[r²SCAN] Hf-Pd-Cu compound HfPd₅Cu₂ (I4/mmm), (100) slab, t_film = 8.0 Å: surface energy γ = 1.84 J/m2
[r²SCAN] barium strontium tantalum oxide (Ba₂SrTaO₆) (C2/m), (010) slab, t_film = 12.1 Å: surface energy γ = 0.93 J/m2
[r²SCAN] BaMgAu2Al2 (P-3m1), (11-20) surface, 6.7 Å film: surface energy γ = 0.92 J/m2
[WC] Sr-Mg-Pd compound SrMg₅Pd₂ (Immm), (010) slab, t_film = 12.2 Å (remark: doubtful: it includes the strain energy of another functional's geometry): surface energy γ = 0.90 J/m2
[LDA] Ru-Pd-Ga compound RuPdGa₂ (Fm3̄m), (110) slab, t_film = 4.3 Å (remark: doubtful: it includes the strain energy of another functional's geometry): surface energy γ = 1.68 J/m2
[r²SCAN] VSnO2 (R-3m), (11-20) surface, 7.6 Å film: surface energy γ = 0.91 J/m2
[PBEsol] Rh-Cu compound Rh₈Cu (I4/mmm), (110) slab, t_film = 5.6 Å: surface energy γ = 2.67 J/m2
[PBEsol] beta-HNSr(001), t_film = 11.1 Å: surface energy γ = 0.41 J/m2
[HSE06] Mg-Y-Zn compound Mg₃YZn₃ (P6₃/m), (0001) slab, t_film = 6.8 Å (remark: doubtful: it includes the strain energy of another functional's geometry): surface energy γ = 0.95 J/m2
[HSE06] Rh-Al compound RhAl₈ (I4/mmm), (100) slab, t_film = 8.4 Å (remark: doubtful: it includes the strain energy of another functional's geometry): surface energy γ = 1.06 J/m2
[AM05] chalcopyrite N₂SnZn(110), t_film = 10.0 Å (remark: doubtful: it includes the strain energy of another functional's geometry): surface energy γ = 1.68 J/m2
[HSE12] T-NbO₄Y(001), t_film = 5.4 Å (remark: doubtful: it includes the strain energy of another functional's geometry): surface energy γ = 0.85 J/m2